With r2SCAN, we obtain for NiCo2Zr3Si3 in P3m1 a ρ of 5.986 g/cm³, an average nearest-neighbour interatomic distance of 2.433 Å, a unit-cell parameter a of 3.931 Å, a lattice parameter c of 11.08 Å and a Zr-site bond distance averaged over the first neighbor shell of 2.777 Å.
Calculations on V6PdPtSi4 in Pm with r2SCAN yield a ρ of 7.444 g/cm³, an average nearest-neighbour interatomic distance of 2.465 Å, a unit-cell parameter a of 5.248 Å, a unit-cell edge length b of 4.039 Å, a lattice parameter c of 7.599 Å and a lattice angle β of the conventional cell of 94.85 deg.
Experiment gives ZrS2O8 (α, Pnma) a density of 3.71 g/cm³ (single crystal, direct density measurement). With r2SCAN+rVV10, we obtain for ZrS2O8 in C2/m a ρ of 3.429 g/cm³, an average nearest-neighbour interatomic distance of 1.524 Å, a unit-cell parameter a of 9.643 Å, a unit-cell edge length b of 5.914 Å, a lattice parameter c of 4.936 Å and a lattice angle β of the conventional cell of 102.9 deg.
Calculations on ZrTiTa12W2 in Fm-3 (+1% uniaxial strain along [110]) with r2SCAN yield a ρ of 15.17 g/cm³, an average nearest-neighbour interatomic distance of 2.694 Å, a shortest W nearest-neighbour distance of 2.924 Å, a maximum first-shell bond length around tungsten of 2.970 Å and a mean lateral strain ε_lat of -0.382 %.
Calculations on V5C3P2 in R-3m with r2SCAN yield a ρ of 5.529 g/cm³, an average nearest-neighbour interatomic distance of 2.126 Å, a unit-cell parameter a of 3.043 Å, a lattice parameter c of 39.63 Å and a V-site bond distance averaged over the first neighbor shell of 2.072 Å.
With r2SCAN, we obtain for RuScNa2O6 in P4/mmm (P4/mmm configuration, 33% heteroatomic pairs) a ρ of 3.888 g/cm³ and an average nearest-neighbour interatomic distance of 2.044 Å.
Calculations on NbCuSe3 in C2/m with r2SCAN yield a ρ of 5.566 g/cm³, an average nearest-neighbour interatomic distance of 2.352 Å, a unit-cell parameter a of 12.46 Å, a unit-cell edge length b of 11.07 Å, a lattice parameter c of 6.914 Å and a lattice angle β of the conventional cell of 100.1 deg.
With rVV10, we obtain for ordered MoS1.75Te0.25 in P3m1 a ρ of 5.246 g/cm³, an average nearest-neighbour interatomic distance of 2.467 Å, a unit-cell parameter a of 3.261 Å, a lattice parameter c of 25.30 Å and a ⟨d⟩ from the Mo site to its 6 NNs of 2.480 Å.